Within ωB97M-V//r2SCAN+rVV10 with a CCSD(T) cluster correction, the reaction O-H* + Ge2H6 → O-GeH3* + GeH4 on methylated amorphous SiO₂ with 2.8 × 10¹⁴ Si-CH₃/cm² and 1.4 × 10¹⁴ OH/cm² (SiOCH model) (supercell area of 1.45 nm²) (remark: r2SCAN+rVV10 missed its lab check on barriers; one patch of a glass that a learned potential made; the slab may have a lower form) is found to have an energy of the transition state with respect to the separated reactants of 1.89 eV.

Within r2SCAN ΔSCF on r2SCAN+rVV10 geometries, the monoclinic HfO₂ (1̄11) surface after fluorination (18.3 × 10¹⁴ F atoms/cm²) (remark: its lab check passed, but had no case like this; the surface is metastable, as it has a lower form) is found to have a binding energy E_b of the 1s level of interior oxygen approximately 5 Å deep (with respect to the vacuum level, aligned to one measured peak) of 537.84 eV.

The reaction Si-O + NH3 → Si-NH2 + H-O of one molecule with one Si-O bond in a-SiOCN (11 at.% H, Si₄₀O₄₀N₁₈C₁₀H₁₄ supercell) (at one 1.65 Å bond picked for a low transition state and for a low product, with the attacked Si bonded to 2 O and 2 N, and the leaving O to 2 Si at an angle of 134° to the bond, with the molecule beside it, before it reacts) was studied in r2SCAN+rVV10 (remark: the glass is a bond-switching model), where its Si–O distance for the scissile bond (attacked to departing atom) equals 1.65 Å, its d(Si–N) between the attacked atom and the N from the molecule equals 3.93 Å, its N(molecule)–H(transferred) distance equals 1.02 Å and its distance between the leaving O and the transferred H equals 5.49 Å.

Ge (Fd-3m) with As on 1.85% of the Ge sites (8.1×10²⁰ cm⁻³) (periodic array of neutral dopants, at the undoped r2SCAN lattice, no spin-orbit coupling, conduction band edge taken at L) was studied in TASK on r2SCAN geometries (remark: the same calculation in HSE06 missed its lab check; the band edge that is followed isn't the host's outermost in this method), where its computed ΔE_g on doping (host-like band edges) equals -0.067 eV.

Within rev-vdW-DF2, the CH₃C(C)CHC(CH₃)CHO adsorbate on Ru(101̄1) is found to have a Bader net charge Q_ads of -1.28 e, a work function shift on adsorption at 1 adsorbate per 0.93 nm² of -0.88 eV and an upper end of the adsorbate's harmonic vibrational spectrum of 3008 1/cm.

Within rev-vdW-DF2, an ordered monolayer of the amine C4H11N (R-NH2 → RNH2*, R = butyl) on (111) face of bare copper (areal density 5.21 nm⁻², 2-molecule supercell) (remark: not checked against measurements; not every molecule is bonded to the surface) is found to have a ΔE_rxn per molecule (vs uncoated surface + gas, negative if favourable) of -0.85 eV and an energy change per unit area on reaction of the gas with the uncoated surface (negative if energy is released) of -4.4 eV/nm².

The etch step ClF3(g) → ClF (near the surface, with no covalent bond to it) + 2 F (together on the site's own Si), with the surface's Si-Si (the named bond) parted (the first reaction of ClF3 near the Si-Si back bond of (*Si)3SiF) on Si(111) with one F bonded to every outermost Si atom (cell area 1.15 nm²) was studied in RPBE//r2SCAN+rVV10 (remark: not checked against measurements), where its adsorption energy of the unreacted molecule (negative = exothermic) equals 0.44 eV and its energy change from the separated reactants to the product equals -3.20 eV.

Within RPBE//rev-vdW-DF2, the elementary step MoO₂Cl* + * → MoOCl* + O* on Mo(111) is found to have an energy barrier for the surface reaction from the adsorbed initial state of 0.63 eV.